Calculated properties

| crystal | symmetry | case | method | remark | result |
|---|---|---|---|---|---|
| Hf<sub>3</sub>Si<sub>3</sub>N<sub>8</sub> | #146 | - | PBEsol | - | orientationally averaged effective hole mass (harmonic average) 1.504 m₀ |
| MnCo<sub>3</sub> | #221 | - | PET-OMat-S (machine-learned potential) | - | ΔH<sub>f</sub> 0.04 eV per atom |
| ordered In<sub>0.5</sub>Al<sub>0.5</sub>P | #115 | Si<sub>Al</sub>, site fraction 1/8 | PBE+D3(BJ) | doubtful | M<sub>tot</sub> per cell 0.000 μB; largest on-site spin moment 0.000 μB |
| zinc-blende Si<sub>0.5</sub>Ge<sub>0.5</sub> | #216 | (110)-oriented surface, slab thickness 21.5 Å, H-passivated | LDA | - | ionisation energy 4.24 eV |
| LiCuO | #139 | (110)-oriented surface, slab thickness = 12.0 Å | PBE | - | surface formation energy 0.31 J/m² |
| ordered PbS<sub>0.5</sub>Se<sub>0.5</sub> | #123 | (110)-oriented surface, slab thickness = 9.0 Å | PBEsol | - | ionisation energy 4.36 eV |
| Ag<sub>4</sub>WO<sub>4</sub> | #139 | (001)-oriented surface, slab thickness = 9.7 Å | PBEsol | - | EA 3.92 eV |
| ordered Ga<sub>0.5</sub>Al<sub>0.5</sub>P | #115 | neutral P<sub>Al</sub>, 32-atom simulation cell, with respect to the elemental phases | MACE-MPA-0+D3(BJ) (machine-learned potential) | - | defect formation enthalpy ΔH<sub>f</sub> 2.54 eV |
| CaMg7O2F12 | Pm | - | SevenNet-0 (machine-learned potential) | - | ΔH<sub>f</sub> -3.33 eV per atom |
| ordered Zr<sub>0.5</sub>Ti<sub>0.5</sub>Si<sub>2</sub> | #59 | (010)-oriented surface, slab thickness = 5.4 Å | r²SCAN | doubtful: it includes the strain energy of another functional's geometry | surface formation energy 1.71 J/m² |
| Sb2SSeTe | No. 160 | free-standing 2D crystal, thickness of 2 layers | PET-MAD-S 1.6+D3(BJ) (machine-learned potential) | - | energy of cleavage 0.42 J/m² |
| TiCoSi | #62 | (100)-oriented surface, slab thickness = 12.2 Å | LDA | doubtful: it includes the strain energy of another functional's geometry | surface formation energy 2.99 J/m² |
| Pb2SnSTe2 | Cm | - | r²SCAN | - | cell volume per atom 32.0 A^3/atom |
| AlBP<sub>2</sub> | #12 | Ge<sub>P</sub> (next to 1 B), doped with 25% germanium | r²SCAN | doubtful | average DOS within approximately ±0.4 eV of the Fermi level 0.107 states/eV per atom |
| Fe<sub>3</sub>CoNi<sub>2</sub>Sn<sub>6</sub> | #65 | - | PBE | - | average DOS within approximately ±0.4 eV of the Fermi level 0.709 states/eV per atom; spin polarization near E<sub>F</sub> -10.29 %; largest on-site spin moment 2.179 μB; E<sub>mix</sub> (ref. FeCoSn<sub>2</sub> and FeNiSn<sub>2</sub>, both P6/mmm) -2.518 meV atom⁻¹ |
| zinc-blende GaSb | F-43m | (110) surface, 17.3 Å film | LDA | doubtful: it includes the strain energy of another functional's geometry | surface formation energy 0.67 J/m² |